amorphous InGaZnO$_{4}$, O atom (neighbours Zn at 2.04 Å (which has 4 O), In at 2.08 Å (4 O), In at 2.29 Å (6 O), In at 2.45 Å (5 O); 2.83 Å from the defect) at an O vacancy holding one H (charge +1; as H on metal; the missing O was bonded to 1 In and 2 Zn; nearest metals Zn at 2.0 Å, In at 2.1 Å, Zn at 2.3 Å, Ga at 2.8 Å and Ga at 3.0 Å); LAK on r2SCAN geometries (remark: such values missed their lab check; a learned potential made the glass); C_Q (e²qQ/h) of ¹⁷O 2.85 MHz; electric field gradient asymmetry parameter 0.65